{"formula": "baddeleyite (ZrO2)", "case": "vanadium incorporated on the Zr sublattice, in its lowest form at each charge", "xc": "HSE06", "remark": "the supercell may bias an open shell's anisotropy; not checked against measurements", "algebraically smallest eigenvalue of P_ij, the elastic dipole tensor, in the -1 charge state with E_F at the valence-band edge (positive if the crystal expands) [eV]": -7.3, "intermediate principal double-force moment of the defect (elastic dipole, positive = expansive), charge -1, Fermi level at the top of the valence band [eV]": -6.8, "maximum eigenvalue of the elastic dipole tensor P_ij for q = -1 and E_F = E_VBM (positive = expansive) [eV]": -1.8}
{"formula": "quartz (SiO2)", "sg": "P3221", "case": "(Ga_Si–C_Si) defect complex, in its lowest form at each charge", "xc": "DD-r²SCAN", "remark": "the supercell may bias an open shell's anisotropy; not checked against measurements", "lowest principal elastic dipole moment at charge 0 (positive sign: defect expands the lattice) [eV]": -6.0, "median of the three elastic dipole tensor eigenvalues for the defect with charge 0 (positive when the crystal tends to expand) [eV]": -0.5, "largest principal value of the elastic dipole tensor in charge state 0 (positive for lattice expansion) [eV]": 7.0}
{"formula": "α-Al2O3", "sg": "R-3c", "case": "Y on Al's site next to Y on Al's site, in its lowest form at each charge", "xc": "r²SCAN", "remark": "not checked against measurements", "lowest principal elastic dipole moment at charge 0 (positive sign: defect expands the lattice) [eV]": 25.2, "median of the three elastic dipole tensor eigenvalues for the defect with charge 0 (positive when the crystal tends to expand) [eV]": 48.4, "largest principal value of the elastic dipole tensor in charge state 0 (positive for lattice expansion) [eV]": 50.5}
{"formula": "rutile SnO2", "case": "Rh_Sn, in its lowest form at each charge", "xc": "DD-r²SCAN", "remark": "the supercell may bias an open shell's anisotropy; not checked against measurements", "lowest principal elastic dipole moment at charge 0 (positive sign: defect expands the lattice) [eV]": -7.8, "median of the three elastic dipole tensor eigenvalues for the defect with charge 0 (positive when the crystal tends to expand) [eV]": -6.0, "largest principal value of the elastic dipole tensor in charge state 0 (positive for lattice expansion) [eV]": -5.8}
{"formula": "ordered Hf0.5Zr0.5O2", "sg": "Pc", "case": "(V_O–Y_Zr) defect complex, an ordered alloy, in its lowest form at each charge", "xc": "r²SCAN", "remark": "not checked against measurements", "algebraically smallest eigenvalue of P_ij, the elastic dipole tensor, in the +1 charge state with E_F at the valence-band edge (positive if the crystal expands) [eV]": 3.0, "intermediate principal double-force moment of the defect (elastic dipole, positive = expansive), charge +1, Fermi level at the top of the valence band [eV]": 6.1, "maximum eigenvalue of the elastic dipole tensor P_ij for q = +1 and E_F = E_VBM (positive = expansive) [eV]": 9.2}
{"formula": "bixbyite In2O3", "sg": "Ia-3", "case": "(Mo_In–Al_In) defect complex, in its lowest form at each charge", "xc": "DD-r²SCAN", "remark": "the supercell may bias an open shell's anisotropy; not checked against measurements", "algebraically smallest eigenvalue of P_ij, the elastic dipole tensor, in the +2 charge state with E_F at the valence-band edge (positive if the crystal expands) [eV]": -17.5, "intermediate principal double-force moment of the defect (elastic dipole, positive = expansive), charge +2, Fermi level at the top of the valence band [eV]": -12.6, "maximum eigenvalue of the elastic dipole tensor P_ij for q = +2 and E_F = E_VBM (positive = expansive) [eV]": -10.9}
{"formula": "wurtzite AlN", "case": "(Ti_Al–Mg_Al) defect complex, in its lowest form at each charge", "xc": "HSE06", "remark": "not checked against measurements", "algebraically smallest eigenvalue of P_ij, the elastic dipole tensor, in the -1 charge state with E_F at the valence-band edge (positive if the crystal expands) [eV]": 2.0, "intermediate principal double-force moment of the defect (elastic dipole, positive = expansive), charge -1, Fermi level at the top of the valence band [eV]": 18.8, "maximum eigenvalue of the elastic dipole tensor P_ij for q = -1 and E_F = E_VBM (positive = expansive) [eV]": 19.7}
{"formula": "cubic CaF2", "case": "(V_F–V_F) defect complex, in its lowest form at each charge", "xc": "r²SCAN", "remark": "the supercell may bias an open shell's anisotropy; not checked against measurements", "algebraically smallest eigenvalue of P_ij, the elastic dipole tensor, in the -1 charge state with E_F at the valence-band edge (positive if the crystal expands) [eV]": 4.3, "intermediate principal double-force moment of the defect (elastic dipole, positive = expansive), charge -1, Fermi level at the top of the valence band [eV]": 4.4, "maximum eigenvalue of the elastic dipole tensor P_ij for q = -1 and E_F = E_VBM (positive = expansive) [eV]": 5.9}
{"formula": "m-HfO2", "case": "(Si_Hf–Nb_Hf) defect complex, in its lowest form at each charge", "xc": "r²SCAN", "remark": "the supercell may bias an open shell's anisotropy; not checked against measurements", "lowest principal elastic dipole moment at charge 0 (positive sign: defect expands the lattice) [eV]": -18.4, "median of the three elastic dipole tensor eigenvalues for the defect with charge 0 (positive when the crystal tends to expand) [eV]": 2.1, "largest principal value of the elastic dipole tensor in charge state 0 (positive for lattice expansion) [eV]": 4.7}
{"formula": "Si-I", "case": "(Zn_Si–Bi_Si) defect complex, in its lowest form at each charge", "xc": "DD-r²SCAN", "algebraically smallest eigenvalue of P_ij, the elastic dipole tensor, in the -1 charge state with E_F at the valence-band edge (positive if the crystal expands) [eV]": 9.1, "intermediate principal double-force moment of the defect (elastic dipole, positive = expansive), charge -1, Fermi level at the top of the valence band [eV]": 10.3, "maximum eigenvalue of the elastic dipole tensor P_ij for q = -1 and E_F = E_VBM (positive = expansive) [eV]": 10.3}
{"formula": "diamond-cubic Ge", "sg": "Fd-3m", "case": "(N_Ge–C_Ge) defect complex, in its lowest form at each charge", "xc": "HSE06", "algebraically smallest eigenvalue of P_ij, the elastic dipole tensor, in the -1 charge state with E_F at the valence-band edge (positive if the crystal expands) [eV]": -26.0, "intermediate principal double-force moment of the defect (elastic dipole, positive = expansive), charge -1, Fermi level at the top of the valence band [eV]": -26.0, "maximum eigenvalue of the elastic dipole tensor P_ij for q = -1 and E_F = E_VBM (positive = expansive) [eV]": 0.7}
{"formula": "4H-SiC", "sg": "P63mc", "case": "(C_i–P_Si) defect complex, in its lowest form at each charge", "xc": "r²SCAN", "remark": "not checked against measurements", "algebraically smallest eigenvalue of P_ij, the elastic dipole tensor, in the -1 charge state with E_F at the valence-band edge (positive if the crystal expands) [eV]": 1.3, "intermediate principal double-force moment of the defect (elastic dipole, positive = expansive), charge -1, Fermi level at the top of the valence band [eV]": 6.5, "maximum eigenvalue of the elastic dipole tensor P_ij for q = -1 and E_F = E_VBM (positive = expansive) [eV]": 36.3}
{"formula": "monoclinic Ga2O3", "case": "(Si_Ga–Li_Ga) defect complex, in its lowest form at each charge", "xc": "r²SCAN", "remark": "not checked against measurements", "algebraically smallest eigenvalue of P_ij, the elastic dipole tensor, in the -1 charge state with E_F at the valence-band edge (positive if the crystal expands) [eV]": -3.6, "intermediate principal double-force moment of the defect (elastic dipole, positive = expansive), charge -1, Fermi level at the top of the valence band [eV]": -2.3, "maximum eigenvalue of the elastic dipole tensor P_ij for q = -1 and E_F = E_VBM (positive = expansive) [eV]": -0.6}
{"formula": "alpha-quartz GeO2", "sg": "P3121", "case": "(V_O–S_O) defect complex, in the lowest form on its migration path", "xc": "DD-r²SCAN", "remark": "a rival form or path lies close; depends on the cell's size; not checked against measurements", "algebraically smallest eigenvalue of P_ij, the elastic dipole tensor, in the +2 charge state with E_F at the valence-band edge (positive if the crystal expands) [eV]": -10.6, "intermediate principal double-force moment of the defect (elastic dipole, positive = expansive), charge +2, Fermi level at the top of the valence band [eV]": 2.6, "maximum eigenvalue of the elastic dipole tensor P_ij for q = +2 and E_F = E_VBM (positive = expansive) [eV]": 6.9}
{"formula": "wurtzite GaN", "case": "(Li_i–As_N) defect complex, in its lowest form at each charge", "xc": "HSE06", "remark": "the pair may not be bound; not checked against measurements", "algebraically smallest eigenvalue of P_ij, the elastic dipole tensor, in the +2 charge state with E_F at the valence-band edge (positive if the crystal expands) [eV]": 25.6, "intermediate principal double-force moment of the defect (elastic dipole, positive = expansive), charge +2, Fermi level at the top of the valence band [eV]": 27.7, "maximum eigenvalue of the elastic dipole tensor P_ij for q = +2 and E_F = E_VBM (positive = expansive) [eV]": 30.3}
{"formula": "zircon-type HfSiO4", "case": "(Y_Hf–B_Si) defect complex, in its lowest form at each charge", "xc": "HSE06", "remark": "the pair may not be bound; not checked against measurements", "algebraically smallest eigenvalue of P_ij, the elastic dipole tensor, in the -2 charge state with E_F at the valence-band edge (positive if the crystal expands) [eV]": 2.0, "intermediate principal double-force moment of the defect (elastic dipole, positive = expansive), charge -2, Fermi level at the top of the valence band [eV]": 5.3, "maximum eigenvalue of the elastic dipole tensor P_ij for q = -2 and E_F = E_VBM (positive = expansive) [eV]": 5.5}
{"formula": "cubic diamond (C)", "case": "(C_i–Si_C) defect complex, in its lowest form at each charge", "xc": "DD-r²SCAN", "lowest principal elastic dipole moment at charge 0 (positive sign: defect expands the lattice) [eV]": 37.6, "median of the three elastic dipole tensor eigenvalues for the defect with charge 0 (positive when the crystal tends to expand) [eV]": 42.9, "largest principal value of the elastic dipole tensor in charge state 0 (positive for lattice expansion) [eV]": 89.3}
{"formula": "cubic Y2O3", "sg": "Ia-3", "case": "(Si_Y–N_O) defect complex, in its lowest form at each charge", "xc": "HSE06", "remark": "not checked against measurements", "algebraically smallest eigenvalue of P_ij, the elastic dipole tensor, in the -2 charge state with E_F at the valence-band edge (positive if the crystal expands) [eV]": -3.4, "intermediate principal double-force moment of the defect (elastic dipole, positive = expansive), charge -2, Fermi level at the top of the valence band [eV]": -1.0, "maximum eigenvalue of the elastic dipole tensor P_ij for q = -2 and E_F = E_VBM (positive = expansive) [eV]": 12.6}
{"formula": "zinc-blende ZnSe", "sg": "F-43m", "case": "Au on Zn's site, in its lowest form at each charge", "xc": "r²SCAN", "remark": "not checked against measurements", "lowest principal elastic dipole moment at charge 0 (positive sign: defect expands the lattice) [eV]": -0.2, "median of the three elastic dipole tensor eigenvalues for the defect with charge 0 (positive when the crystal tends to expand) [eV]": 3.6, "largest principal value of the elastic dipole tensor in charge state 0 (positive for lattice expansion) [eV]": 3.6}
{"formula": "wurtzite ZnO", "sg": "P63mc", "case": "(Si_Zn–Li_Zn) defect complex, in its lowest form at each charge", "xc": "DD-r²SCAN", "remark": "not checked against measurements", "algebraically smallest eigenvalue of P_ij, the elastic dipole tensor, in the +1 charge state with E_F at the valence-band edge (positive if the crystal expands) [eV]": -5.6, "intermediate principal double-force moment of the defect (elastic dipole, positive = expansive), charge +1, Fermi level at the top of the valence band [eV]": -4.6, "maximum eigenvalue of the elastic dipole tensor P_ij for q = +1 and E_F = E_VBM (positive = expansive) [eV]": -3.6}
{"formula": "periclase (MgO)", "case": "(Ti_Mg–F_O) defect complex, in its lowest form at each charge", "xc": "r²SCAN", "remark": "the supercell may bias an open shell's anisotropy; not checked against measurements", "algebraically smallest eigenvalue of P_ij, the elastic dipole tensor, in the +1 charge state with E_F at the valence-band edge (positive if the crystal expands) [eV]": 5.7, "intermediate principal double-force moment of the defect (elastic dipole, positive = expansive), charge +1, Fermi level at the top of the valence band [eV]": 5.7, "maximum eigenvalue of the elastic dipole tensor P_ij for q = +1 and E_F = E_VBM (positive = expansive) [eV]": 5.8}